Computed values

[r2SCAN] regular Si-Si bond with 2 added Cl atoms near the nitrided SiO2/Si(001) interface, 1.2 Å from interface 1 on the Si side (remark: one site in one model; one charge is only metastable; the defect moves or rebonds away from this site; the same calculation in HSE06 missed its lab check): Et − Ev (+1/0), Si = -0.67 eV, Et − Ev (0/-1), Si = 1.17 eV